Simulation summary

We ran CAM-B3LYP on CsMg4SbBi2 (P4/mmm) and found that its calculated bandgap is 3.79 eV.
We ran r²SCAN on stannite CZGeS (shear strain of +4.5% between the [001] and [100] directions) and found that its calculated bandgap is 0.77 eV. When unstrained Cu2ZnGeS4 (stannite, I-42m) is measured, the band gap is 2.25 eV (300 K, direct).
We ran HSE on tin lead silicide (SnPb2Si13) (P-42m) ((001) in-plane biaxial strain of +2.4%) and found that its calculated bandgap is 0.45 eV.
We ran HSE on barium yttrium lithium sulfide (BaYLiS3) (P2_1/m) and found that its calculated bandgap is 2.70 eV.
When La2Pd3PtAgGa3 (Cm) ((001) in-plane biaxial strain of -2%) is calculated with GGA-PBEsol, the calculated bandgap is 0.00 eV.
We ran PBEsol+DMFT on the Hf-Al-Rh compound Hf5AlRh4 (P4/mmm) and found that its calculated bandgap is 0.00 eV.
We ran HSE on Ag4Zn2SnSiO8 (P1) ((100) in-plane biaxial strain of -1.6%) and found that its calculated bandgap is 1.68 eV.
We ran DD-r²SCANH on TeSe3O8 (Pm) (uniaxial strain ε = +2% along [010]) and found that its calculated bandgap is 5.49 eV.